Task: estimate the r2SCAN+rVV10 result for Ag₂AlInSe₂Te₂ (space group C2, no. 5).
Answer: net magnetization 0.00 μB per atom

Task: estimate the r2SCAN meta-GGA result for the scandium titanium nitride Sc₂TiN₃ (space group Immm, no. 71) (species: F2).
Answer: energy released on F₂ uptake 8.83 eV per molecule and gravimetric F₂ uptake in the first step 3.2 %

Task: estimate the PBE0 result for O₃₂SbZr₁₅ (space group P1, no. 1).
Answer: volume per atom 11.8 Å³ per atom

Q: What does r2SCAN, harmonic give for magnesium sesquicarbide (space group C2/m, no. 12)?
A: The min ω_opt(Γ) (r2SCAN, < 0 if imaginary) is 232 1/cm, the highest zone-centre mode frequency from r²SCAN, neglecting LO–TO splitting is 1731 1/cm, the r2SCAN frequency of the softest cell-doubling mode (imaginary shown as negative) is 128 1/cm, the frequency of the most unstable phonon mode from r2SCAN (negative, or 0 if all modes are stable) is 0 1/cm, the phonon cutoff frequency from r2SCAN is 1879 1/cm and the average phonon frequency ⟨ω⟩ calculated with r2SCAN is 502 1/cm.

Q: What does r2SCAN+rVV10 give for AuIn15Se16S8 (space group Cm)?
A: The net magnetization is 0.00 μB per atom.

Q: What does r2SCAN, against HSE06's band edges give for Y-site Zr (Zr_Y) in yttrium bismuth oxide Y₃BiO₆ (space group R3̄, no. 148)?
A: The donor energy level below the bottom of the conduction band is 1.23 eV, the acceptor level above the VBM is 2.61 eV and the deepest defect energy level (above the VBM or below the CBM, whichever is closer) is 1.23 eV.

Q: What does the study of a defect in DD-RSH-CAM (with r2SCAN+rVV10's lattice and size correction) give for N vacancy in CaMg2N2 (space group P-3m1)?
A: The DD-RSH-CAM donor ionization energy is 0.05 eV and the deepest defect level from the nearest band edge (DD-RSH-CAM) is 1.20 eV.

Q: What does r2SCAN meta-GGA give for Ag2InGaO4 (space group P-3m1)?
A: The ρ is 7.23 g/cm³, the E_hull (compound itself excluded from the hull) is 49 meV/atom and the cohesive energy (E_coh) is 4.08 eV atom⁻¹.

Q: What does r2SCAN meta-GGA give for the dysprosium gold silicide DyAu₂Si₂ (space group I4/mmm, no. 139)?
A: The degree of elongation of the equilibrium particle shape is 1, the Wulff shape flatness is 1.385, the largest {hkl} Wulff area fraction is 64 %, the weighted surface energy γ̄ (Wulff shape) is 0.95 J/m^2, the formation energy E_f of 5 nm NPs is -0.458 eV atom⁻¹ and the Wadell sphericity of the Wulff polyhedron is 0.92.

Q: What does r2SCAN meta-GGA give for the (111̄) face of sodium copper fluoride Na₂CuF₄ (space group P2₁/c, no. 14)?
A: The surface energy σ is 0.38 J/m^2.

Q: What does RPBE give for the intermetallic Mn₄FeGa(100) surface (space group Cmmm, no. 65) (slab: large) (remark: relaxed again to an a axis 18% shorter than its try's)?
A: The ΔE_OH* (RPBE) is -0.80 eV, the ΔE_OOH* (RPBE) is 2.95 eV and the OH adsorption energy minus OOH adsorption energy using the RPBE functional is -3.757 eV.

Q: What does r2SCAN+U+rVV10 give for V2O2(OH)3 (space group Cm)?
A: The ρ is 3.60 g/cm³ and the E_hull (compound itself excluded from the hull) is 6 meV/atom.
As measured, V2O2(OH)3 (haggite, C2/m) has a density of 3.53 g/cm³.

Q: What does r2SCAN meta-GGA give for the (010) surface of MgInF5 (space group C2/c)?
A: The surface energy σ is 0.48 J/m^2.

Task: estimate the r2SCAN meta-GGA result for the intermetallic NbMnCo₄(111) surface (space group F4̄3m, no. 216) (slab: large).
Answer: DFT-r2SCAN adsorption energy of atomic hydrogen -0.84 eV, r²SCAN adsorption energy of OH -1.43 eV and r2SCAN adsorption energy of H relative to that of OH 0.59 eV

Q: What does r2SCAN meta-GGA give for ThFe3Al2 (space group P6/mmm)?
A: The net magnetization is 0.00 μB per atom.

Task: estimate the r2SCAN meta-GGA result for Ag₂P₂Si (space group I4̄2d, no. 122).
Answer: ρ 5.53 g/cm³, E_hull (compound itself excluded from the hull) -15 meV/atom and cohesive energy (E_coh) 3.55 eV atom⁻¹

Task: estimate the r2SCAN meta-GGA result for LiHf24Si15 (space group Imm2).
Answer: ρ 10.88 g/cm³, E_hull (compound itself excluded from the hull) 43 meV/atom, cohesive energy (E_coh) 6.37 eV atom⁻¹ and electronic density of states at the Fermi level N(E_F) 0.61 per eV per atom

Q: What does HSE06 hybrid DFT give for H₂ILiSe (space group P2₁, no. 4)?
A: The calculated bandgap energy is 4.81 eV.

Q: What does r2SCAN meta-GGA give for a neutral Ta vacancy (V_Ta) in scandium tantalum germanide Sc₂Ta₃Ge₄ (space group P2₁/c, no. 14) (Ta-rich regime)?
A: The formation energy E_f is 2.03 eV.

Q: What does DFT (PBEsol) give for the (001) face of yttrium zirconium nitride YZr₂N₃ (space group I4/mmm, no. 139)?
A: The surface energy σ is 1.37 J/m^2.

Task: estimate the HSE06 hybrid DFT result for BaSiTeO6 (space group P312).
Answer: formation energy -2.16 eV atom⁻¹

Q: What does r2SCAN meta-GGA give for Ag₁₈FeN₆O₁₈Se₅ (space group P3, no. 143)?
A: The compression modulus is 57 GPa.

Q: What does r2SCAN meta-GGA give for the Ca₁₆Ge₁₅N₃₂Sn(110) surface (space group I4̄, no. 82)?
A: The surface energy σ is 1.46 J/m^2.

Task: estimate the HSE06 hybrid DFT result for the silver vanadium oxide AgV₃O₈ (space group P2₁/m, no. 11).
Answer: calculated minimum direct energy gap 2.11 eV